DFT results

## Ga3InPSb3 (space group P3m1), uniaxial strain ∥ [0001]: +1%
DFT-r2SCAN results
lowest optical phonon at the zone centre (negative if imaginary): 32.76 cm⁻¹

## AlGaIn2Sb4 (space group P3m1)
DFT-r2SCAN results
formation energy: -0.22 eV per atom